Simulation summary

Task: estimate the DFT (LDA) result for ordered HfS1.75Se0.25 (P3m1) (remark: doubtful: it includes the strain energy of another functional's geometry).
Answer: formation energy per atom -1.65 eV per atom